Calculated properties

compound	case	method	Cl-In distance at the transition state (a bond that the reaction forms) [Å]	Si-F distance at the transition state (a bond that the reaction forms) [Å]	Si-Cl distance at the transition state (a bond that the reaction breaks) [Å]	F-In distance at the transition state (a bond that the reaction breaks, shorter of two) [Å]	F-In distance at the transition state (a bond that the reaction breaks, longer of two) [Å]	lower bound on the transition state's imaginary frequency [cm-1]
InF3 (01-12)	ligand transfer F* + SiCl(CH3)3 → Cl* + SiF(CH3)3, which hands Cl to a top In atom (originally bonded to 6 F), 1.17 nm² supercell	r2SCAN+rVV10	2.49	2.01	2.36	2.05	3.35	64